Simulation summary

Mn substituting for Cu at the (101)[010] symmetric tilt grain boundary in θ-CuAl2 (one solute atom per 0.92 nm²) was studied in r2SCAN meta-GGA (remark: not checked against measurements; a lower structure of the clean boundary exists), where its segregation energy from a substitutional site in bulk CuAl2 (negative if bound) (most stable site) equals -0.03 eV.